Relaxed structures from a DFT study of the aqueous equilibrium [Sn(NH2OH)(H2O)4]²⁺ + NH2OH ⇌ [Sn(NH2OH)2(H2O)2]²⁺ + 2 H2O; ligand, in any protonation state: hydroxylamine

They can include metastable forms and fragments. Learned potentials proposed many of the starting structures.

A dissolved species (10 H, 2 N, 4 O and 1 Sn atoms, charge +2, singlet), relaxed in B3LYP-D4 in a continuum of water:
17
pbc="F F F"
Sn -1.533 0.091 -0.639
N 1.314 1.228 -0.803
O 0.235 0.9 -1.618
H 1.174 0.832 0.154
H 2.186 0.843 -1.196
N 0.244 -1.385 1.501
O -0.194 -0.125 1.105
H -0.381 -1.782 2.22
H 1.19 -1.311 1.905
O -1.413 2.289 0.456
O -0.299 -2.149 -1.108
H -1.862 2.318 1.318
H -0.88 -2.886 -1.359
H 0.276 -2.033 0.685
H 0.355 -2.07 -1.823
H 1.418 2.251 -0.725
H -1.831 2.989 -0.073

A dissolved species (12 H, 2 N, 5 O and 1 Sn atoms, charge +2, singlet), relaxed in B3LYP-D4 in a continuum of water:
20
pbc="F F F"
Sn 0.737 0.982 0.317
N -0.06 -1.61 1.998
O -0.64 -0.553 1.304
H 0.183 -1.334 2.962
H 0.804 -1.929 1.508
N -1.038 -0.918 -1.351
O -0.184 0.172 -1.494
H -1.948 -0.72 -1.792
H -1.184 -1.11 -0.329
O -1.413 2.064 0.588
O 2.007 -1.474 0.157
O 0.589 2.959 -1.507
H 0.277 2.581 -2.346
H -1.4 2.989 0.287
H 2.956 -1.463 0.364
H 1.938 -1.889 -0.719
H -0.723 -2.399 2.053
H -1.733 2.091 1.505
H 1.468 3.318 -1.71
H -0.638 -1.757 -1.796

A dissolved species (8 H, 2 N, 3 O and 1 Sn atoms, charge +2, singlet), relaxed in B3LYP-D4 in a continuum of water:
14
pbc="F F F"
Sn -0.433 1.85 -0.721
N 0.272 -0.954 -1.801
O 0.34 0.401 -2.115
H -0.374 -1.098 -0.995
H 1.205 -1.32 -1.553
N -1.153 -0.235 1.512
O -1.358 0.072 0.173
H -1.279 -1.25 1.655
H -0.193 0.02 1.812
O 1.244 1.192 0.803
H -0.08 -1.485 -2.612
H -1.829 0.26 2.117
H 1.955 0.643 0.424
H 1.685 1.903 1.301

A dissolved species (10 H, 2 N, 4 O and 1 Sn atoms, charge +2, singlet), relaxed in B3LYP-D4 in a continuum of water:
17
pbc="F F F"
Sn -0.167 -1.511 0.677
N 0.949 0.032 -1.831
O -0.209 -0.188 -1.092
H 1.793 -0.078 -1.229
H 1.013 -0.63 -2.62
N -0.733 1.475 1.077
O -0.348 0.347 1.797
H -0.141 2.278 1.336
H -0.63 1.298 0.053
O -2.527 -0.948 0.232
O 2.291 -0.709 0.479
H 0.937 0.988 -2.216
H -1.715 1.72 1.274
H -3.12 -1.258 0.938
H -2.874 -1.345 -0.585
H 2.523 -0.06 1.165
H 2.958 -1.413 0.544

A dissolved species with 12 outer waters (36 H, 2 N, 17 O and 1 Sn atoms, charge +2, singlet), relaxed in B3LYP-D4 in a continuum of water:
56
pbc="F F F"
Sn 1.643 1.455 1.271
N 0.819 -0.744 3.459
O 0.326 0.342 2.737
H 1.131 -0.454 4.396
H 1.62 -1.162 2.937
N -0.443 -0.647 0.211
O 0.193 0.533 -0.191
H -1.393 -0.728 -0.22
H -0.543 -0.632 1.242
O -0.168 3.039 1.513
O 2.621 -1.002 1.363
O 2.181 2.801 -1.162
H 1.362 3.336 -1.24
H -0.329 3.496 0.648
H 3.605 -0.917 1.389
H 2.394 -1.52 0.551
H 0.041 -1.448 3.539
H -1.008 2.593 1.782
H 2.075 2.055 -1.786
H 0.141 -1.46 -0.079
O -0.295 4.122 -0.976
H -0.781 3.436 -1.502
H -0.635 4.986 -1.253
O 5.326 -0.615 1.529
H 5.833 -1.383 1.835
H 5.731 -0.38 0.679
O 1.668 -2.213 -0.878
H 1.826 -3.132 -1.201
H 1.819 -1.611 -1.635
O -3.095 -1.04 -0.667
H -3.307 -1.85 -1.154
H -3.481 -0.286 -1.19
O 1.742 0.199 -2.427
H 1.167 0.37 -3.202
H 1.136 0.286 -1.653
O -1.484 -2.282 3.343
H -2.184 -1.792 2.847
H -1.412 -3.14 2.899
O -1.304 1.893 -2.074
H -0.906 1.616 -2.93
H -0.809 1.385 -1.386
O -2.093 1.519 2.77
H -1.264 1.019 2.959
H -2.694 0.819 2.435
O -3.427 -0.824 2.018
H -3.414 -0.951 1.036
H -4.336 -1.007 2.299
O 2.117 -4.774 -1.78
H 2.764 -5.267 -1.25
H 1.325 -5.335 -1.779
O -3.9 1.12 -2.047
H -4.42 1.747 -1.522
H -2.98 1.492 -2.068
O -0.099 0.979 -4.423
H -0.605 0.327 -4.935
H 0.201 1.632 -5.075

A dissolved species with 12 outer waters (34 H, 2 N, 16 O and 1 Sn atoms, charge +2, singlet), relaxed in B3LYP-D4 in a continuum of water:
53
pbc="F F F"
Sn 0.587 -1.615 0.837
N 1.41 0.404 -1.413
O 0.478 -0.596 -1.099
H 2.227 0.316 -0.775
H 1.715 0.28 -2.41
N -1.09 1.002 1.245
O -0.014 0.301 1.815
H -0.75 1.687 0.53
H -1.728 0.316 0.793
O -1.868 -1.54 0.513
O 2.84 -0.547 0.735
H 0.963 1.339 -1.279
H -1.608 1.492 2.012
H -2.298 -1.926 1.323
H -2.266 -1.974 -0.289
H 3.186 -0.021 1.51
H 3.511 -1.252 0.546
O -2.318 1.984 3.608
H -2.068 1.139 4.043
H -3.287 1.988 3.598
O -0.211 2.638 -0.868
H -0.95 2.569 -1.531
H 0.028 3.575 -0.811
O -1.516 -0.498 -2.911
H -1.102 -0.651 -3.789
H -0.773 -0.554 -2.254
O -1.231 -0.53 4.178
H -0.644 -0.758 4.914
H -0.642 -0.297 3.422
O -2.159 2.142 -2.665
H -1.996 1.17 -2.782
H -3.053 2.208 -2.296
O -2.846 -2.57 -1.778
H -2.456 -1.838 -2.32
H -3.807 -2.471 -1.863
O 3.775 0.857 2.823
H 2.968 1.371 3.085
H 4.421 1.52 2.538
O 1.39 2.004 3.415
H 1.281 2.893 3.045
H 0.872 1.412 2.816
O -0.235 -0.841 -5.366
H -0.531 -0.243 -6.071
H -0.24 -1.725 -5.766
O -2.784 -2.419 2.896
H -2.277 -1.781 3.454
H -3.717 -2.236 3.083
O 4.578 -2.548 0.131
H 4.861 -3.06 0.905
H 5.405 -2.246 -0.276
O 2.126 -0.125 -4.067
H 2.526 0.614 -4.549
H 1.32 -0.361 -4.583
